First-principles data

- a-Al₂O₃/a-InGaZn₄O₇ stack, O atom (bonded to 1 H at 0.97 Å, 2 Al at 1.90 to 1.92 Å and 1 Zn at 2.22 Å; bonded to the added H; 0.4 Å into the amorphous Al2O3 from the interface) at N on O's site with added H (charge +5; spin moment 1 μB; 1.1 Å into the amorphous InGaZn4O7 from the interface) in a stack: PBEsol ΔSCF on HSE06 geometries (remark: atoms' shifts narrowly missed their lab check; one small model of the interface; includes a wider rearrangement of the stack; atoms move off their sites) initial-state O 1s binding energy shift relative to the same atom in the defect-free structure 1.82 eV, final-state term of ΔEB(O 1s) relative to the same atom in the defect-free model 0.66 eV
- the gas-phase ligand exchange Cu(hfac)(cod) + BH3 → CuH(cod) + BH2OC(CF3)(CHC(CF3)(O)), cod: 1,5-cyclooctadiene, hfac: hexafluoroacetylacetonate: r2SCAN-D4//ωB97X-D3(BJ) (remark: not checked against measurements) enthalpy of the singlet transition state for step 2 of 2 relative to the separated reactants at 298 K 84.1 kJ mol⁻¹